Simulation summary

Calculations on LaMo₂N₆Y (space group Pm) with hybrid DFT (HSE06) yield a theoretical density of 5.238 g/cc, a ⟨d_NN⟩ of 1.948 angstrom, a length of lattice vector a of 5.650 angstrom, a b of 3.765 angstrom, a lattice constant c of 7.926 angstrom and an angle β between the conventional lattice vectors a and c of 108.7 °. With DFT (r2SCAN), we obtain for AlCuTiW₅ (space group Pmm2) a theoretical density of 14.51 g/cc, a ⟨d_NN⟩ of 2.531 angstrom, an average nearest-neighbor distance around Al (CN = 12) of 2.763 angstrom and an average nearest-neighbor distance around Cu (CN = 12) of 2.768 angstrom.